First-principles data

Calculations on a vacuum-separated ZrO2 (-111) slab containing 6 cation layers and constructed from the monoclinic structure (space group P21/c) (bare, 1 Hf_Zr per 44 Å² cell, dopants in the surface cation layer) with r2SCAN on r2SCAN+rVV10 geometries (remark: the same calculation in r2SCAN+rVV10 missed its lab check) yield a segregation energy from the film's middle (negative if favorable) of 0.069 eV per Hf.